Simulation summary

compound  symmetry  system  functional  remark  result
gas-phase reaction Zn(SiH3)2⁻ → Zn(SiH3) + SiH3⁻  -  -  ωB97M-V//ωB97X-D3(BJ)  not checked against measurements  dissociation energy at 0 K 1.86 eV
orthorhombic Cu4O3  Fddd  -  RPBE//rev-vdW-DF2  not checked against measurements; open d shells are described poorly without a U  harmonic enthalpy of formation at 298 K (from solid Cu and O2 gas at 1 bar) -0.391 eV/atom
the gas-phase dissociative ionization e⁻ + BBrI2 → BI2⁺ + Br + 2 e⁻  -  -  B2GP-PLYP-D3(BJ)//ωB97X-D3(BJ)  not checked against measurements  thermochemical threshold energy at 0 K 10.85 eV
W(110) (clean surface)  -  reaction Hf(NMe2)4 → C8H23HfN4* + H* (by C-H scission; Hf(NMe2)4 = tetrakis(dimethylamido)hafnium) at a full inhibitor layer of (dimethylamino)trimethylsilane (bound by SiMe3(NMe2) → SiC5H14N* + ½ H2; 2.0 per nm²), less one molecule per cell,, simulation cell cross-section 1.48 nm²  optB88-vdW//r2SCAN+rVV10  not checked against measurements  reaction energy (from the separated reactants to the adsorbed products) -2.21 eV